Task: estimate the PET-OMat-S (machine-learned potential) result for cubic TiPdNi4 in No. 216 (-1.2% axial strain in the [001] direction).
Answer: average volume per atom 12.2 A^3/atom